{"formula": "β-gallium(III) oxide", "sg": "No. 12", "case": "Ge_{Ga}–Ti_{Ga} center, charge +1, spin 1/2, on the Ga site with 4 O at a mean 1.84 Å and the Ga site with 6 O at a mean 2.00 Å, about C1 symmetry, nucleus: Ge with 4 O at 1.75 to 1.77 Å, part of the defect, 3.34 Å from the atom with the most spin", "xc": "r2SCAN on HSE06 geometries", "remark": "rough, as it's sensitive to the k-mesh; the isotropic part lacks core polarization", "a_iso(⁷³Ge) [MHz]": -15.4, "b(⁷³Ge) (hyperfine tensor with A∥ = a + 2b) [MHz]": -0.27}
{"formula": "rutile germania", "sg": "No. 136", "case": "Ir_{Ge} defect, charge 0, spin 1/2, about D2h symmetry, nucleus: Ge with 6 O at 1.86 to 1.91 Å, 3.46 Å from the atom with the most spin, mean of 4 alike", "xc": "r2SCAN on HSE06 geometries", "remark": "the isotropic part lacks core polarization", "a_iso(⁷³Ge) [MHz]": 2.63, "b(⁷³Ge) (hyperfine tensor with A∥ = a + 2b) [MHz]": 0.04}
{"formula": "4H-silicon carbide", "sg": "No. 186", "case": "Al_{Si}–Ge_{Si} center, 4H polytype, charge 0, spin 1/2, on the hexagonal site of Si and the hexagonal site of Si, about C1 symmetry, nucleus: Ge with 4 C at 1.95 to 1.98 Å, part of the defect, 4.84 Å from the atom with the most spin", "xc": "r2SCAN on HSE06 geometries", "remark": "probably depends on the cell's size; the isotropic part lacks core polarization", "a_iso(⁷³Ge) [MHz]": 7.62, "b(⁷³Ge) (hyperfine tensor with A∥ = a + 2b) [MHz]": -1.29}
{"formula": "diamond-cubic Ge", "sg": "Fd-3m", "case": "N on Ge's site next to a vacancy of Ge, at the measured lattice, charge -2, spin 1/2, about Cs symmetry, nucleus: Ge with 4 Ge at 2.45 to 2.47 Å, 4.28 Å from the atom with the most spin, mean of 2 alike", "xc": "PBEsol on HSE06 geometries", "remark": "probably depends on the cell's size; sensitive to the k-mesh; the isotropic part lacks core polarization", "a_iso(⁷³Ge) [MHz]": -4.74, "b(⁷³Ge) (hyperfine tensor with A∥ = a + 2b) [MHz]": -1.20}
{"formula": "zinc-blende SiGe", "case": "Ni_{Si} defect, an ordered alloy, charge -1, spin 1/2, about Cs symmetry, nucleus: Ge with 1 Ni at 2.35 Å and 3 Si at 2.39 to 2.44 Å, 2.35 Å from the atom with the most spin, mean of 2 alike", "xc": "PBEsol on HSE06 geometries", "remark": "not the lowest state that a search found; not HSE06's ground state; the isotropic part lacks core polarization", "a_iso(⁷³Ge) [MHz]": -44.0, "b(⁷³Ge) (hyperfine tensor with A∥ = a + 2b) [MHz]": -4.27}